[transition-state theory on r²SCAN+rVV10] OH-terminated amorphous TiO2 (4.1 OH nm⁻²), tetrakis(dimethylamido)hafnium adsorbed on a full inhibitor layer of pyridine (bound by pyridine + H* → C5H6N*; 1.4 per nm²), 1.46 nm² cell, gas at 10 Pa (remark: not checked against measurements; one patch of a glass that a learned potential made; the reference layer relaxed to a lower form; with estimated vibrations): log10 of the equilibrium fractional coverage by the intact molecule, ignoring reactions (250 °C) = -1.6
[PBEsol ΔSCF on HSE06 geometries] a-SiO2/β-Ga2O3(010), Ga atom (bonded to 6 O at 1.93 to 2.18 Å; 5.4 Å into the β-Ga2O3 from the interface) in a stack (remark: atoms' shifts narrowly missed their lab check; one small model of the interface): core-level Ga 2p binding-energy shift (relative to the mean line inside the β-Ga2O3) = 0.09 eV, initial-state part of the Ga 2p shift (relative to the mean line inside the β-Ga2O3) = -0.04 eV, final-state (screening) part of the Ga 2p shift (relative to the mean line inside the β-Ga2O3) = 0.13 eV
[transition-state theory on r²SCAN+rVV10] methylated amorphous SiO2 with 2.8 Si-CH3/nm² and 1.4 OH/nm² (model of SiOCH), bis(ethylcyclopentadienyl)ruthenium adsorbed on a full inhibitor layer of hexamethyldisilazane (bound by SiMe3(NHSiMe3) + H* → SiC3H9* + SiC3H11N; 0.7 per nm²), 1.45 nm² cell (remark: not checked against measurements; one patch of a glass that a learned potential made; the slab may have a lower form; with estimated vibrations): Arrhenius activation energy of molecular desorption (250 °C) = 0.60 eV, log10 of the prefactor of molecular desorption in s⁻¹ (250 °C) = 18.2, log10 of the rate constant of molecular desorption in s⁻¹ (150 °C) = 11.0, log10 of the rate constant of molecular desorption in s⁻¹ (250 °C) = 12.4
[r²SCAN-D4//ωB97X-D3(BJ)] gas-phase dissociative ionization e⁻ + TiCl3(NEtMe) → TiCl2(NEtMe)⁺ (rearranged) + Cl + 2 e⁻ (remark: not checked against measurements): thermochemical threshold energy at 0 K = 11.49 eV
[transition-state theory with Eckart tunneling on ωB97M-V//ωB97X-D3(BJ)] homogeneous gas reaction in which GeH4 and AlCl3 swap ligands to yield GeH3Cl and AlHCl2 (remark: not checked against measurements): log10 of the reaction probability per collision (100 °C, high-pressure limit) = -14.7, log10 of the reaction probability per collision (200 °C, high-pressure limit) = -12.3, log10 of the reaction probability per collision (300 °C, high-pressure limit) = -10.7, log10 of the reaction probability per collision (400 °C, high-pressure limit) = -9.6
[r²SCAN+rVV10//rev-vdW-DF2] reaction 3 Ir(C2H4)2Cp(g) + 5 SiH3CH3(g) → Ir3Si5(s) + 3 CpH(g) + 17/2 C2H4(g) + 17/2 H2(g) (remark: this method missed its lab check, putting depositions too far uphill): electronic reaction energy = -0.74 eV, reaction free energy with each gas at 1 bar (200 °C) = -8.89 eV, reaction free energy with each gas at 1 bar (300 °C) = -10.40 eV, reaction free energy with each gas at 1 bar (400 °C) = -11.91 eV
[LAK on r²SCAN geometries] In-Ga-Zn oxide (amorphous, 2:3:1 metal atomic ratio), O atom (bonded to 3 Ga; 3.66 Å from the defect) at interstitial H (charge -1; as H on metal; nearest metals In at 1.8 Å, Ga at 1.8 Å, Zn at 2.8 Å, Ga at 3.0 Å and In at 3.1 Å) (remark: such values missed their lab check; a learned potential made the glass; usually not the lowest form at this charge): quadrupole coupling C_Q of ¹⁷O = 4.76 MHz
[r2SCAN] In-Ga-Zn oxide (amorphous, 1:2:1 metal atomic ratio), O atom (bonded to 3 Ga; 2.72 Å from the defect) at interstitial H (charge -1; as a hydroxyl; nearest metals Ga at 2.3 Å, Zn at 2.3 Å, In at 2.6 Å, Ga at 2.8 Å and Ga at 3.0 Å) (remark: not checked against measurements; a learned potential made the glass; it may ionize in a larger cell; metals trap two of the electrons, and in HSE06 such forms are almost never as stable as charge +1; without the cell's charged background, about 0.2 eV higher per unit of positive charge; with the core hole its sign may differ): initial-state O 1s binding-energy shift (relative to its element's mean in the defect-free film) = 0.43 eV, initial-state O 1s binding-energy shift (relative to the same atom without the defect) = 0.10 eV
[rev-vdW-DF2//r²SCAN+rVV10] a-Si2N2O with NH2, OH and NH surface densities of 1.7, 3.4 and 3.4 nm⁻², MoF6 adsorbed, 1.18 nm² cell (remark: not checked against measurements; includes a surface proton's move; one patch of a glass that a learned potential made; the slab has a lower form): molecular adsorption energy (negative if bound) = -1.00 eV
[CCSD(T)//ωB97X-D3(BJ)] electron-induced heterolytic cleavage IrOBr2 → IrBr2⁺ + O⁻ in the gas phase (remark: not checked against measurements; some of this molecule's thresholds have a large triples correction; a ground state's spin is unsure): thermochemical threshold energy at 0 K = 12.63 eV
[PBE0-D3(BJ)//ωB97X-D3(BJ)] gas-phase dissociative ionization e⁻ + Si(iPr)Cl2 → Si(iPr)Cl + Cl⁺ + 2 e⁻ (remark: not checked against measurements): thermochemical threshold energy at 0 K = 16.57 eV
[r²SCAN-D4//ωB97X-D3(BJ)] gaseous ReOBr⁺, quartet, cation of: bromooxorhenium (remark: the doublet is spin-contaminated, so the true gap may differ much): electronic energy of the doublet relative to the quartet = 0.37 eV
[LDA] perovskite SrTiO3:Ba (1 Ba_Sr per 4 f.u.), (111) film at +2% biaxial strain, space group Pm, pseudocubic axes a ≤ b ≤ c, single domain at 0 K and fixed strain (remark: the same calculation in r2SCAN+rVV10 missed its lab check; for one orientation of the dopants; seems to include a switch that may be irreversible; the cell is polar, so this may be a frozen ferroelectric's response; its symmetry isn't settled; omits the quantum motion that keeps real SrTiO3 non-polar): permittivity between fields of ±1 MV/cm (normal to the film) = 267, polarization induced by 1 MV/cm (normal to the film, in the stiffer sense) = 8.63 μC/cm², energy density stored at 1 MV/cm (normal to the film, in the stiffer sense) = 4.44 J/cm³
[r²SCAN+rVV10] a free-standing (101) film of 8 cation layers cut from polar orthorhombic (Pca21) ZrO2, polar axis c, with 4 H2O taken up on each face per 37 Å² cell (remark: not checked against measurements; it may have no barrier to the lower form; only metastable): mean bond length in cation layer 1 (counted from the polarization's positive face) = 2.128 Å, mean bond length in cation layer 2 (counted from the polarization's positive face) = 2.134 Å, mean bond length in cation layer 3 (counted from the polarization's positive face) = 2.138 Å, mean bond length in cation layer 4 (counted from the polarization's positive face) = 2.129 Å, mean bond length in cation layer 5 (counted from the polarization's positive face) = 2.136 Å, mean bond length in cation layer 6 (counted from the polarization's positive face) = 2.131 Å
[scalar-relativistic MP2] isolated neutral Cr–La atom pair, lowest electronic state found, head-on collision, by centre-of-mass energy (remark: not checked against measurements; less sure, as one determinant describes the pair poorly; far from CCSD(T), as second order isn't enough): distance of closest approach (at 3 eV) = 1.661 Å
[ωB97X-D3(BJ)] transition state of the gas-phase reaction Si(CH3)3(N(CH3)2) + Si(OH)(OSiH3)3 → Si(OH)(CH3)3 + Si(OSiH3)3(N(CH3)2), singlet path; second reactant: a molecular model of a lone silanol; surface modeled: silica: magnitude of the imaginary frequency = 85 cm-1, total Hirshfeld charge on the first reactant's atoms = 0.18 e
[BEEF-vdW on rescaled rev-vdW-DF2 geometries] substitutional Br at a site 4.7 Å below the Al(111) surface (remark: the same calculation in rev-vdW-DF2 missed its lab check on pure metals): substitution energy (Br taken from gaseous HBr minus ½ H2, Al returned to solid Al) = 2.27 eV
[HSE06 on r²SCAN+rVV10 geometries] (001) rs-MgO/rs-BeO SL, 1 and 1 cation planes in turn, stress-free, space group P21 (remark: not checked against measurements; the rock-salt cell is probably only metastable): computed band gap = 6.69 eV
[PBEsol] Ce-alloyed polar Pca2₁ ZrO2 with Ce on 6.25% of cation sites, (111) film at +3% biaxial strain, one quasi-random Zr30Ce2O64 cell, single domain, axis 1 the long one and 3 along the polarization as counted from fluorite (remark: not checked against measurements): piezoelectric constant e33 = -2.21 C/m², piezoelectric constant e31 = -3.43 C/m², piezoelectric constant e32 = -2.93 C/m², piezoelectric constant e15 = -0.35 C/m², piezoelectric constant e24 = 1.02 C/m²
[optB88-vdW//rev-vdW-DF2] Ru(OH)F4(ads) → RuF4(ads) + OH(ads) on Ru(0001) (remark: this method puts whole depositions too far uphill): reaction energy (each species adsorbed separately) = -0.24 eV
[ωB97M-V//ωB97X-D3(BJ)] gas-phase cleavage of the parent ion RuBr2(CO)3⁺ into the fragment ion RuBr(CO)3⁺ and atomic Br (remark: not checked against measurements): dissociation energy at 0 K = 1.51 eV
[ωB97M-V//ωB97X-D3(BJ)] gaseous Ti(NEt2), name: (diethylamido)titanium (remark: a ground state's spin is unsure): change in the anion's energy on relaxing from the neutral's geometry = -0.16 eV
[a collision-limit estimate on ωB97M-V//PBE0-D3(BJ)] gas-phase reaction Pt(dmae)2 → Pt(dmae) + dmae, dmae: 2-dimethylaminoethoxo (remark: not checked against measurements; unsure, as CCSD(T) disagrees): log10 of an upper bound on the high-pressure rate constant in s⁻¹ (200 °C) = -33.5, log10 of an upper bound on the high-pressure rate constant in s⁻¹ (300 °C) = -23.7, log10 of an upper bound on the high-pressure rate constant in s⁻¹ (400 °C) = -16.7
[DD-r²SCAN] 4H-SiC, tungsten-on-silicon substitution (W_Si), on the quasi-cubic site of Si, net spin 1 μB at charge +1 and 2 μB at charge 0 (remark: such barriers missed their lab check, and real ones can be far lower): classical capture barrier from the configuration-coordinate curves (electron capture at charge +1) = 1.94 eV, Marcus capture barrier (electron capture at charge +1) = 1.51 eV, Marcus capture barrier (hole capture at charge 0) = 1.51 eV